Computed values

Compound  System  Method  Remark  QCC C_Q for Zn-67 [MHz]
amorphous InGaZnO4 quenched at 270 K/ps  Zn atom (bonded to 5 O; 3.17 Å from the defect) at an O vacancy (charge +2; the missing O was bonded to 1 In, 1 Ga and 2 Zn; nearest metals In at 2.4 Å, Zn at 2.4 Å, Ga at 2.6 Å, Zn at 3.0 Å and Zn at 3.2 Å)  LAK on r2SCAN geometries  such values missed their lab check; a learned potential made the glass  -24.0